First-principles data

Q: What does HSE06 on r²SCAN geometries give for an O atom (bonded to 1 In, 1 Ga and 1 Zn; 3.83 Å from the defect) at an O vacancy with one H 3.7 Å away (charge -1; as H on metal; the missing O was bonded to 1 In, 1 Ga and 2 Zn; the metals nearest to the vacant site are Ga at 1.2 Å, Ga at 1.7 Å, Ga at 2.8 Å, Zn at 3.0 Å and In at 3.3 Å) in amorphous InGaZnO4 cooled from the melt at 3 K/ps (remark: such values missed their lab check; a learned potential made the glass; it may ionize in a larger cell; metals trap two of the electrons, and in HSE06 such forms are almost never as stable as charge +1)?
A: The quadrupole coupling C_Q of ¹⁷O is 5.24 MHz.

Task: estimate the optB86b-vdW on r²SCAN geometries result for vacancy-mediated silver diffusion in Ru2Al3 (#139) (substitutional on the Ru site, paired with V_Ru) (remark: the same calculation in r2SCAN missed its lab check; an upper bound).
Answer: activation energy of diffusion at a fixed vacancy concentration 2.97 eV

Q: What does LAK on r²SCAN geometries give for an O atom (bonded to 3 Ga; 2.01 Å from the defect) at an O vacancy with one H 2.1 Å away (charge -1; as H on metal; the missing O was bonded to 3 Ga; the metals nearest to the vacant site are Ga at 1.5 Å, Ga at 1.6 Å, Ga at 2.1 Å, Ga at 3.2 Å and Zn at 3.3 Å) in amorphous gallium zinc oxide with an atomic Ga:Zn ratio of 5:1 (remark: such values missed their lab check; a learned potential made the glass; metals trap two of the electrons)?
A: The quadrupole coupling C_Q of ¹⁷O is 2.83 MHz.

Q: What does DFT (r2SCAN) give for (01-12) cleavage of scandium (#194) (cut across the 1.29 Å interlayer gap) (remark: not checked against measurements; a lower, probably false magnetic state was set aside)?
A: The relaxed work of separation (both faces together, in the 1×1 cell) is 2.63 J/m², the rigid work of separation (both faces together, unrelaxed) is 2.78 J/m², the peak traction (in rigid separation) is 11.5 GPa, the opening at the peak traction is 1.01 Å and the rigid work of separation per broken bond is 0.45 eV.

Task: estimate the LAK on r²SCAN geometries result for a Zn atom (bonded to 4 O; 3.02 Å from the defect) at interstitial H (charge -1; as H on metal; nearest metals Zn at 1.6 Å, Ga at 2.1 Å, Ga at 2.4 Å, Zn at 3.0 Å and Zn at 3.1 Å) in amorphous gallium zinc oxide with an atomic Ga:Zn ratio of 1:1 (remark: such values missed their lab check; a learned potential made the glass; usually not the lowest form at this charge).
Answer: quadrupole coupling C_Q of ⁶⁷Zn 25.5 MHz

Q: What does r²SCAN+rVV10 give for monolayer-H-terminated 4H-SiC(000-1), one H per surface C atom, after adsorbing 2.0 H per nm² (surface area of 0.98 nm² per cell) (remark: a rebuilt layer, which a real surface needn't reach; on the hexagonally stacked one of this polytype's two terraces)?
A: The mean Bader charge before the modification (surface Si bonded to 1 H of the added atoms) is 2.91 e, the mean Bader charge after the modification (surface Si bonded to 1 H of the added atoms) is 2.85 e, the mean length of the intact back bonds to C before the modification (surface Si bonded to 1 H of the added atoms) is 1.873 Å and the mean length of the intact back bonds to C after the modification (surface Si bonded to 1 H of the added atoms) is 1.897 Å.

Q: What does TASK on r²SCAN geometries give for c-Ge (Fd-3m) at a substitutional Mg doping level of 3.4×10²⁰ cm⁻³ (atomic fraction 0.781%) (periodically doped with neutral impurities, r2SCAN cell parameters from before doping, excluding SOC, CB edge read at the L point) (remark: not checked against measurements)?
A: The energy of the conduction valley at Γ relative to the band edge (undoped host) is -0.077 eV, the change on doping in the energy of the conduction valley at Γ relative to the band edge is 0.003 eV, the energy of the conduction valley at 0.81 of the way from Γ to X relative to the band edge (undoped host) is 0.439 eV and the change on doping in the energy of the conduction valley at 0.81 of the way from Γ to X relative to the band edge is -0.008 eV.

Task: estimate the ωB97M-V//ωB97X-D3(BJ) result for the gas-phase reaction Cu(acac) + CH3OH → CuH(CH3O)(acac) (acac: acetylacetonate) (remark: this method missed its lab check on transition metals' reaction enthalpies; a species has a lower, rearranged form).
Answer: reaction enthalpy at 298 K 111.7 kJ/mol, Gibbs energy of reaction at 100 °C and 1 bar 174.1 kJ/mol, Gibbs energy of reaction at 200 °C and 1 bar 191.2 kJ/mol, Gibbs energy of reaction at 300 °C and 1 bar 208.2 kJ/mol and Gibbs energy of reaction at 400 °C and 1 bar 225.1 kJ/mol

Q: What does optB88-vdW//rev-vdW-DF2 give for RhCl(CO)2* dissociation to Rh(CO)2* and Cl* on the Al/Rh-terminated RhAl(110) surface at a preadsorbed H coverage of 11.9 nm⁻² (in-plane cell area 1.01 nm²) (remark: the same calculation in rev-vdW-DF2 missed its lab check on clean surfaces' barriers; the barrier may be too high, as the path starts above the reactants' lowest state; the saddle has no imaginary mode on a rigid slab)?
A: The activation barrier from the adsorbed reactant is 0.65 eV and the energy of the transition state relative to the gas-phase reactant is -2.35 eV.

Q: What does hybrid DFT (HSE06) give for a nearest-neighbor H_i–N_O pair in α-quartz germanium oxide (charge +1, spin 1/2, about C1 symmetry, nucleus: H with 1 N at 1.04 Å, part of the defect, 1.04 Å from the atom with the most spin)?
A: The isotropic ¹H hyperfine coupling a is -59.7 MHz, the axial ¹H hyperfine coupling b (A∥ = a + 2b) is 29.5 MHz, the net spin on the atom (in its Voronoi cell) is 0.050 electrons, the net s spin on the atom (in its PAW sphere) is -0.015 electrons and the net p spin on the atom (in its PAW sphere) is 0.007 electrons.

Task: estimate the DFT (r2SCAN) result for V_C near the interface of SiO2 on polar 4H-SiC surfaces (interface model 3) (3.2 Å into the 4H-SiC from interface 2, the C face, (000-1), of 4H-SiC against SiO2, at a site bonded to 4 Si, Fermi level at the VBM of 4H-SiC, against graphite) (remark: one site in one model; not checked against measurements).
Answer: formation energy (charge +2) 2.54 eV

Q: What does hybrid DFT (HSE06) give for an O vacancy near the interface of SiO2 on GaN(1-100) (3.9 Å into the amorphous SiO2 from interface 1, at a site bonded to 2 Si) (remark: one site in one model; a metastable level; this method missed its lab check; includes rebonding)?
A: The vertical level above valence band of GaN (charge +1 to 0) is 2.36 eV, the relaxation energy after the vertical transition (charge +1 to 0) is 2.00 eV and the mass-weighted displacement ΔQ between the charge states (+1/0) is 4.6 amu^½ Å.

Task: estimate the r²SCAN-D4//ωB97X-D3(BJ) result for the gas-phase dissociative ionization e⁻ + CrO2H(NMe2) → Cr(O)H(NMe2)⁺ + O + 2 e⁻ (remark: not checked against measurements; the double hybrid and the other functionals disagree).
Answer: thermochemical threshold energy at 0 K 13.75 eV

Q: What does r²SCAN on HSE06 geometries give for a nearest-neighbor Y_Hf–Si_Hf pair in hafnon (hafnium orthosilicate) (charge -2, spin 1/2, about C1 symmetry, nucleus: O with 2 Si at 1.65 to 1.75 Å and 1 Hf at 2.31 Å, 1.75 Å from the atom with the most spin)?
A: The quadrupole coupling eQVzz/h of ¹⁷O is -4.72 MHz and the net spin on the atom (in its Voronoi cell) is 0.045 electrons.

Task: estimate the G0W0@ωB97X-D3(BJ)//ωB97X-D3(BJ) result for gaseous SnCl(NH2) (name: amidochlorotin).
Answer: binding energy of occupied level 1 (counted from the highest, with levels of like energy grouped) 9.8 eV

Task: estimate the r²SCAN+rVV10 result for a vacuum-separated ZrO2 (001) slab containing 6 cation planes and constructed from the non-centrosymmetric orthorhombic structure (space group Pca2_1) (polarization axis c, -1.5% applied biaxial strain, adsorbate-free, faces identified by their as-cleaved polarity) (remark: this method missed its lab check; the film left that phase as it relaxed, and what it became depends on the search).
Answer: change from the bulk in the spacing between cation layers 1 and 2 (counted from the polarization's positive face) 5.0 %, change from the bulk in the spacing between cation layers 2 and 3 (counted from the polarization's positive face) 4.6 %, change from the bulk in the spacing between cation layers 3 and 4 (counted from the polarization's positive face) 4.5 %, change from the bulk in the spacing between cation layers 4 and 5 (counted from the polarization's positive face) 4.6 % and change from the bulk in the spacing between cation layers 5 and 6 (counted from the polarization's positive face) 5.0 %

Task: estimate the HSE06+D3(BJ)//r²SCAN+rVV10 result for a single Ru adatom on α-SiO2(101) (cristobalite) with 4.9 Cl nm⁻² (no reaction with the surface) (remark: the same calculation in r2SCAN+rVV10 missed its lab check; may include a change of the surface itself; rests on an intact structure that is metastable against reacting with the surface).
Answer: binding energy against the free atom (positive if bound) 0.78 eV

Q: What does PBEsol ΔSCF on r²SCAN+rVV10 geometries give for a C atom (in CH3Al; bonded to 3 H and Al) of reacted AlMeCl2 (split into CH3Al (on Co) and 2 × Cl (on Co)) on bare (0001)-oriented cobalt surface (at a coverage of 1.19/nm²) (remark: not checked against measurements; other products may be lower; the hole is probably overscreened in this small cell)?
A: The core-level C 1s binding-energy shift (relative to C bonded to 3 H and Al in gaseous AlMeCl2, after adding the adsorbate-free surface's work function) is -1.77 eV.

Q: What does r²SCAN with HSE06 band edges give for Co_Al in α-aluminum trifluoride (under the most favourable growth conditions for the dopant, Δμ_Co = -3.11 eV and Δμ_Al = -9.88 eV relative to the elemental phases) (remark: an unsure finite-size correction; not checked against measurements)?
A: The formation energy with Fermi level at valence band top (charge -2) is 16.48 eV.

Task: estimate the r²SCAN+rVV10 result for InMe3 adsorbed on β-Si3N4(0001) with 6.0 Cl and 6.0 NH per nm² (coverage 0.67 per nm², reacted: split into InC2H6Cl (with Cl from the surface, unbound) and CH3 (on Si), 1 In-C bond opened) (remark: not checked against measurements; other products may be lower).
Answer: reactive adsorption energy from the gas (negative if exothermic) -1.33 eV

Q: What does DD-PBE0 on HSE06 geometries give for a nearest-neighbor Zn_Ga–Fe_Ga pair in β-gallia (#12) (charge +1, spin 3/2, on the Ga site with 4 O at a mean 1.84 Å and the Ga site with 6 O at a mean 2.00 Å, about C1 symmetry, nucleus: Ga with 6 O at 1.91 to 2.16 Å, 3.09 Å from the atom with the most spin) (remark: the ground state is unsure; the isotropic part lacks core polarization)?
A: The isotropic ⁶⁹Ga hyperfine coupling a is 9.14 MHz and the axial ⁶⁹Ga hyperfine coupling b (A∥ = a + 2b) is 1.56 MHz.

Task: estimate the harmonic transition-state theory on optB88-vdW//rev-vdW-DF2 result for bond scission in SiClI* yielding SiCl* + I* on Si-terminated HfSi(210) (axes chosen so that b < c < a) (remark: the same calculation in rev-vdW-DF2 missed its lab check on barriers).
Answer: log10 of the forward rate constant in s⁻¹ (200 °C) 11.6, log10 of the forward rate constant in s⁻¹ (300 °C) 11.8, log10 of the forward rate constant in s⁻¹ (400 °C) 11.9 and log10 of the backward rate constant in s⁻¹ (300 °C, per site at unit coverages) 10.4

Task: estimate the DFT (r2SCAN) result for BaTiO3 (P4mm) (tetragonal perovskite structure, in shear on (011) along [100], other stresses relaxed) (remark: in r2SCAN the structure is unstable, or nearly so, even before it's strained).
Answer: true shear stress (at 14% shear strain) 12.4 GPa, true shear stress (at 15.8% shear strain) 12.8 GPa, true shear stress (at 17.5% shear strain) 12.7 GPa and true shear stress (at 21% shear strain) 11.4 GPa

Task: estimate the RPBE//rev-vdW-DF2 result for CHNH2 on the Si-terminated (110) surface of Mo5Si3 (remark: the same calculation in rev-vdW-DF2 missed its lab check).
Answer: formation energy (against CH4(g), NH3(g) and H2(g)) 1.54 eV

Task: estimate the optB88-vdW//rev-vdW-DF2 result for the reaction AlCl* → Al* + Cl* on Al/Cu-terminated η2-CuAl(001) (axes b < c < a) (remark: this method puts whole depositions too far uphill).
Answer: reaction energy (each species adsorbed separately) -0.15 eV

Q: What does hybrid DFT (HSE06) give for a regular Si-Si bond with an added S atom near the Si4O5N2/Si(001) interface (0.1 Å into the a-Si4O5N2 from interface 2) (remark: one site in one model; a metastable level; the passivant doesn't stay bonded at the defect; includes a wider rearrangement of the stack; this method missed its lab check)?
A: The transition level above valence band of Si (-1/-2) is 1.01 eV.

Task: estimate the HSE06-D3(BJ)//r²SCAN+rVV10 with a ωB97M-V cluster correction result for the etch step (*Si)SiF3 + Br(g) → *Si• + SiBrF3(g) (Br• breaking the last Si-Si back bond; once the site has reacted with 2 F2) on Si(110) covered by 1 ML F (one per top Si atom) (surface area of 1.25 nm² per cell) (remark: r2SCAN+rVV10 missed its lab check on barriers; a lower path may exist; semilocal DFT tends to lower or remove radicals' barriers; without the halogen atom's spin-orbit coupling).
Answer: transition-state energy (relative to the separated reactants) 0.58 eV

Q: What does PBEsol on HSE06 geometries give for a substitutional vanadium impurity at the magnesium site in periclase (magnesia) (charge +1, spin 1, about D4h symmetry, nucleus: V with 6 O at 2.02 to 2.08 Å, part of the defect and with the most spin)?
A: The net spin on the atom (in its Voronoi cell) is 1.792 electrons.

Q: What does DFT (r2SCAN) give for an In atom (with a share of the trapped electrons; neighbours O at 2.12 and 2.16 Å; H at 1.82 Å; nearest metal In at 2.86 Å; 1.44 Å from the defect) at an O vacancy holding one H (charge -1; as H on metal; the missing O was bonded to 3 In; nearest metals In at 1.4 Å, In at 2.2 Å, In at 2.6 Å, In at 3.6 Å and Ga at 3.8 Å) in amorphous phase of In-Ga-Zn-O with 4:1:1 cation stoichiometry (remark: not checked against measurements; a learned potential made the glass; metals trap two of the electrons, and in HSE06 such forms are almost never as stable as charge +1; includes a lasting rearrangement of the glass; without the cell's charged background, about 0.2 eV higher per unit of positive charge; with the core hole its sign may differ)?
A: The initial-state In 1s binding-energy shift (relative to its element's mean in the defect-free film) is 0.75 eV and the initial-state In 1s binding-energy shift (relative to the same atom without the defect) is 0.85 eV.

Q: What does PBEsol at r²SCAN's lattice give for a nearest-neighbor H_i–B_Ga pair in zinc-blende gallium(III) arsenide (q = -1, C3v)?
A: The bond length B-H (at the defect, 64-site cell, one k-point) is 1.226 Å.

Task: estimate the hybrid DFT (HSE06) result for a nearest-neighbor Y_Zr–Al_Si pair in zirconium orthosilicate (#141) (charge -1, spin 1/2, about Cs symmetry, nucleus: Si with 4 O at 1.61 to 1.63 Å, 4.02 Å from the atom with the most spin).
Answer: net spin on the atom (in its Voronoi cell) 0.000 electrons

Q: What does RPBE on r²SCAN geometries give for vacancy-mediated scandium diffusion in hafnium diboride (#191) (Hf-substitutional, in a pair with V_Hf, rich limits at Δμi = 0 or zero vacancy formation energy, whichever is reached first, without other compounds) (remark: the same calculation in r2SCAN missed its lab check; may not be converged with the cell's size; diffusion in real samples may be far faster)?
A: The activation energy of diffusion with equilibrium vacancies (Hf-rich) is 10.70 eV and the activation energy of diffusion with equilibrium vacancies (B-rich) is 7.77 eV.